compound, space group, case, method, result
matlockite-type SrFCl, "P4/nmm, No. 129", +1.2% biaxial strain in the (001) plane, r2SCAN, calculated lowest direct band-gap energy E_dir 6.600 eV
orthorhombic Mo5B6, "Cmmm, No. 65", +1% biaxial strain in the (010) plane, PET-OMat-S (machine-learned potential), cell volume per atom 10.1 Å³/atom
tetragonal Na2CaOF2, "P4/mmm, No. 123", -0.5% biaxial strain in the (001) plane, PBE, cell volume per atom 16.8 Å³/atom
SbVNbO6, P-1, -, PBE+U, ΔEf -2.50 eV atom⁻¹